First-principles data

With r2SCAN with HSE06 band edges, we obtain for Ti on the Si site in TiSi$_2$O$_6$ (C2/c) an unpaired electron count at charge +3 of 1, an unpaired electron count at charge +2 of 0.00, an unpaired electron count at charge +1 of 1 and an unpaired electron count at charge 0 of 0.00.